{"compound": "Ba6Sn2PbGe3", "space_group": "C2", "method": "r2SCAN+SOC", "remark": "doubtful: it includes the strain energy of another functional's geometry", "E_mix (ref. Ba2SnGe and Ba2PbGe, both Amm2) [meV per atom]": -0.066}